First-principles data

Task: estimate the HSE06 result for Cd4SSeTe2 in P-42m, #111 (+2.25% shear, axes [001] and [100]).
Answer: average nearest-neighbor distance 2.659 Å, shortest Se–neighbor distance in the first coordination shell 2.686 Å and longest center-to-vertex distance in the Se coordination polyhedron 2.689 Å

Task: estimate the PBEsol result for half-Heusler ErPtBi (same cell size and shape as ErPtSb).
Answer: average nearest-neighbor distance 2.824 Å and average distance from the Bi site to its 4 nearest neighbors 2.824 Å

Task: estimate the rVV10 result for HgCdTe2 in P3m1, #156 (same cell size and shape as PbCdTe2).
Answer: average nearest-neighbor distance 2.838 Å and average distance from the Hg site to its 3 nearest neighbors 2.839 Å

Q: What does r2SCAN+D3(BJ) give for germanium disulfide in Ibam, #72 (same cell size and shape as SiS2)?
A: The average nearest-neighbor distance is 2.208 Å and the average distance from the Ge site to its 4 nearest neighbors is 2.208 Å.

Q: What does r2SCAN give for SrMgCu2Ge2 in P-3m1 (on the lattice of SrMgZn2Ge2)?
A: The average nearest-neighbor distance is 2.686 Å and the average distance from the Cu site to its 3 nearest neighbors is 2.487 Å.

Q: What does r2SCAN give for CuPN2 in I-42d (+2.4% uniaxial strain along [001], other dimensions held)?
A: The average nearest-neighbor distance is 1.769 Å, the shortest N–neighbor distance in the first coordination shell is 1.654 Å and the longest center-to-vertex distance in the N coordination polyhedron is 1.654 Å.

Task: estimate the r2SCAN result for dimolybdenum nitride in P-31m, #162 (same cell size and shape as Nb2N).
Answer: average nearest-neighbor distance 2.134 Å and average distance from the Mo site to its 3 nearest neighbors 2.156 Å

Q: What does r2SCAN give for CuAl5 in P-3m1, #164 (same cell size and shape as AgAl5)?
A: The average nearest-neighbor distance is 2.743 Å and the average distance from the Cu site to its 12 nearest neighbors is 2.743 Å.